Simulation summary

TaNb2Hg6In3 [No. 65] was studied in optB88-vdW, where its average DOS within approximately ±0.4 eV of the Fermi level equals 0.557 states/eV per atom.
Within optPBE-vdW, Pt2Pd2Mg [No. 71] is found to have an average DOS within approximately ±0.4 eV of the Fermi level of 1.007 states/eV per atom.